Sc<sub>3</sub>GeN<sub>2</sub> (P6<sub>3</sub>/mmc, hexagonal), N-site C (C<sub>N</sub>), 1 in 12 / SCAN+rVV10 / DOS within ~0.4 eV of E<sub>F</sub>: 0.212 states/eV per atom
ReMo<sub>2</sub>S<sub>5</sub>Te (Cm, monoclinic), Te-site Sb (Sb<sub>Te</sub>), 1 in 4 / MS-PBEl / DOS within ~0.4 eV of E<sub>F</sub>: 0.268 states/eV per atom
Zn<sub>3</sub>Ag<sub>2</sub>Rh (P4/mmm, tetragonal) / DFT (PBEsol) / DOS within ~0.4 eV of E<sub>F</sub>: 0.263 states/eV per atom / shear modulus (VRH average): 46.56 GPa / modulus of elasticity (Hill average): 124.8 GPa / c<sub>11</sub>: 178.5 GPa / c<sub>12</sub>: 108.1 GPa / c<sub>13</sub>: 115.7 GPa
Ag<sub>3</sub>Sc<sub>3</sub>Mg<sub>2</sub> (C2/m, monoclinic), neutral Ag monovacancy (V<sub>Ag</sub>) (14-fold site), 32-atom cell / hybrid DFT (HSE06) / DOS within ~0.4 eV of E<sub>F</sub>: 0.566 states/eV per atom